{"compound": "bare CoSi2(111), ending in a Si-Co-Si trilayer", "system": "ordered monolayer of the carboxylic acid C13H26O2 (R-COOH → RCOO* + ½ H2, R = dodecyl), grafting density 4.1 molecules/nm², 2 per simulation cell", "method": "rev-vdW-DF2", "remark": "this kind of calculation missed its lab check", "monolayer thickness (from the uncoated surface's top atom to the molecules', not counting H) [Å]": 14.1}